Simulation summary

According to RPBE ΔSCF on r2SCAN+rVV10 geometries, a surface Ru atom (bonded to H, O and 9 Ru; 1.1 Å below the adsorbate-free surface's top heavy atom; one of 2 alike) beside the adsorbed product of the step Ru(dmbd)(CO)3 → C9H9O3Ru* + H* (Ru(dmbd)(CO)3 dissociates at a C-H bond of one of the diene's methyls; dmbd = 2,3-dimethylbutadiene) on O(2×2)/Ru(0001) surface with hcp-site O at 1/4 ML coverage (coverage 0.99 per nm²) (remark: its lab check passed, but had no case like this; the product may have lower forms) has a Ru 3d5/2 binding energy (referenced to the Fermi level, calibrated to one measured line) of 280.04 eV and a Ru 3d5/2 relative binding energy (substrate line set to zero) of 0.05 eV.